Simulation summary

compound & system & method & shortest H–Ru distance between the molecule and the surface (H in the molecule, Ru in the surface) [Å] & shortest Ru_mol···Ru_surf contact [Å] & height of the precursor Ru atom above the topmost heavy atom of the undisturbed layer [Å] & Bader charge of the adsorbate [e] \\
\hline
bare Ru(0001) & bis(ethylcyclopentadienyl)ruthenium adsorbed on a full inhibitor layer of pinacolborane (bound by HBpin → BC6H12O2* + ½ H2; 2.5 per nm²), less one molecule per cell,, 1.57 nm² cell & r2SCAN+rVV10 & 1.83 & 2.43 & -3.4 & -0.22 \\